DFT results

We ran r²SCAN on FeGaGe2 (#166) (remark: the magnetic order is undecided) and found that its net magnetization is 0.61 Bohr magnetons per atom. When the (110) HfTcSb surface (#216) is calculated with r²SCAN, the vacuum work function is 3.92 eV.